First-principles data

According to r2SCAN, gold substituting for silver (Au(Ag)) in AgBC4N4 [P-43m] (sublattice concentration 1/4) has an energy of substitution of 0.95 eV.